Task: estimate the r2SCAN result for monoclinic PtGaS in P2_1, #4.
Answer: electron effective mass at 11° from [10−1] 0.48 m_0, effective mass of electrons along the crystallographic b axis 0.57 m_0 and electron effective mass at 12° from [101] 1.9 m_0

Q: What does r2SCAN+rVV10 give for monoclinic NH4LuCl4 in C2/c, #15?
A: The effective mass of electrons along the crystallographic b axis is 3.6 m_0, the electron effective mass at 3° from [10−1] is 5.7 m_0 and the electron effective mass at 21° from [101] is 15 m_0.

Q: What does r2SCAN+rVV10 give for orthorhombic K2AgP in Cmcm, #63?
A: The me*[001] is 0.19 m_0, the electron m* (∥ a) is 0.72 m_0 and the effective mass of electrons along the crystallographic b axis is 0.96 m_0.

Q: What does r2SCAN+rVV10 give for trigonal NaCuZrCl6 in P-31c, #163?
A: The conduction-band effective mass parallel to the ab plane is 6.5 m_0.